Computed values

Compound  Space group  System  Method  Remark  Result
Al2B4N5P  P1  C substituting for N (site 2 of 3), 1 in 15  DFT (r2SCAN)  -  total magnetic moment per cell 1 Bohr magnetons; maximum site-projected spin moment 0.134 Bohr magnetons
ZrPbO3  Imma  Cu_Pb, sublattice concentration 1/8  DFT-PBEsol  doubtful: the moment doesn't fit the electron count, so bands are partly filled on this k-mesh  total magnetic moment per cell 0.728 Bohr magnetons; maximum site-projected spin moment 0.374 Bohr magnetons
Fr2HCl  R-3m  neutral Fr interstitial, 28-atom cell  DFT (r2SCAN)  doubtful: the moment doesn't fit the electron count, so bands are partly filled on this k-mesh  total magnetic moment per cell 0.750 Bohr magnetons; maximum site-projected spin moment 0.014 Bohr magnetons
SnCaBa2Se4  P2/m  As_Se (next to 3 Ba, 1 Ca and 2 Sn), sublattice concentration 1/16  DFT (r2SCAN)  -  total magnetic moment per cell 1 Bohr magnetons; maximum site-projected spin moment 0.185 Bohr magnetons
MgBa2H6  Fm-3m  Sb_Mg, sublattice concentration 1/8  DFT-PBEsol  -  total magnetic moment per cell 0.926 Bohr magnetons; maximum site-projected spin moment 0.063 Bohr magnetons
WMoS3Se  P-6m2  V substituting for W (site 2 of 2), 1 in 6  DFT-PBEsol  doubtful  total magnetic moment per cell 0.187 Bohr magnetons; maximum site-projected spin moment 0.091 Bohr magnetons
PrBi2O4Br  P4/mmm  neutral O interstitial, 32-atom cell  HSEsol  doubtful  total magnetic moment per cell 7 Bohr magnetons
WBa2O5  Pnma  Sb_W, sublattice concentration 1/4  DFT-PBEsol  -  total magnetic moment per cell 1 Bohr magnetons; maximum site-projected spin moment 0.159 Bohr magnetons
ZrLaSbO6  P312  N_O, 5.56% N doping  DFT-PBEsol  -  total magnetic moment per cell 1 Bohr magnetons; maximum site-projected spin moment 0.669 Bohr magnetons
Ta2BaO6  P-31m  Ru_Ta, 25% Ru doping  DFT (r2SCAN)  -  total magnetic moment per cell 3 Bohr magnetons; maximum site-projected spin moment 2.103 Bohr magnetons
KSrBr3  R-3  Se substituting for Br, 16.7% Se  DFT-PBEsol  -  total magnetic moment per cell 1 Bohr magnetons; maximum site-projected spin moment 0.730 Bohr magnetons
AuKRbP  Amm2  C_P (4-fold site), sublattice concentration 1/8  vdW-DF2  -  total magnetic moment per cell 1 Bohr magnetons; maximum site-projected spin moment 0.410 Bohr magnetons
MoMgRa2O6  Fm-3m  neutral V_Ra, 30 atoms/cell  DFT (r2SCAN)  -  total magnetic moment per cell 1.999 Bohr magnetons; maximum site-projected spin moment 0.393 Bohr magnetons
TaTl2KSe4  I-42m  Cd_Tl, 25% Cd doping  TPSS  doubtful  total magnetic moment per cell 0.333 Bohr magnetons; maximum site-projected spin moment 0.087 Bohr magnetons
perovskite ScYO3  -  Cr_Sc, sublattice concentration 1/8  N12  -  total magnetic moment per cell 3 Bohr magnetons; maximum site-projected spin moment 2.703 Bohr magnetons
zinc-blende CdTe  F-43m  Nb substituting for Cd, 6.25% Nb  WC  doubtful: the moment doesn't fit the electron count, so bands are partly filled on this k-mesh  total magnetic moment per cell 2.75 Bohr magnetons; maximum site-projected spin moment 1.554 Bohr magnetons
Ba2ZnN2  I4/mmm  neutral O interstitial, 25-atom cell  DFT-PBEsol  -  total magnetic moment per cell 1.901 Bohr magnetons; maximum site-projected spin moment 0.183 Bohr magnetons
Ni2GeO4  Fd-3m  vanadium-for-Ge substitution, sublattice concentration 1/4  DFT-PBEsol  -  total magnetic moment per cell 15 Bohr magnetons; maximum site-projected spin moment 1.522 Bohr magnetons
ZnWO4  P2/c  Ag substituting for Zn, 1 in 4  EV93  -  total magnetic moment per cell 0.968 Bohr magnetons; maximum site-projected spin moment 0.438 Bohr magnetons
wurtzite-stannite SnZnCu2S4  -  I_S (site 3 of 3), sublattice concentration 1/16  DFT-PBEsol  doubtful: two programs disagree under PBEsol  total magnetic moment per cell 0.918 Bohr magnetons
Cr2PbK2O8  R-3m  neutral Pb_Cr, 26 atoms/cell  BEEF-vdW  -  total magnetic moment per cell 2.001 Bohr magnetons; maximum site-projected spin moment 0.388 Bohr magnetons
IrLi3O4  P-1  neutral V_O (next to 1 Ir and 5 Li), 32 atoms/cell  DFT-PBEsol  -  total magnetic moment per cell 0.089 Bohr magnetons; maximum site-projected spin moment 0.732 Bohr magnetons
Rh2O3(II)-type Al2O3  -  Ni_Al, sublattice concentration 1/16  LDA+U  -  total magnetic moment per cell 1 Bohr magnetons; maximum site-projected spin moment 0.877 Bohr magnetons
CoAg2ScF7  Imma  O_F (next to 1 Sc), sublattice concentration 1/28  r²SCAN+rVV10  not the ground state  total magnetic moment per cell 13 Bohr magnetons; maximum site-projected spin moment 2.836 Bohr magnetons